Compound & Space group & Functional & DOS within ~0.4 eV of E$_F$ [states/eV per atom] & Modulus of rigidity (Hill average) [GPa] & Polycrystalline Young's modulus (Hill) [GPa] & C11 [GPa] & C12 [GPa] & C13 [GPa] \\
\hline
NbTi$_2$C$_2$Si & No. 186 & PBEsol & 0.311 & 130.6 & 325.7 & 351.4 & 130.3 & 149.1 \\